According to HSE06, the (110) facet of tetragonal VRh₈ in I4/mmm, No. 139 (11.3-Å-thick slab) has a density of states N(E) averaged over approximately E_F ± 0.2 eV of 0.898 states/eV per atom.
According to PBEsol, the (001) surface of CoPd2 in C2/m (17.8 Å film) has an E_surf of 1.63 J/m2.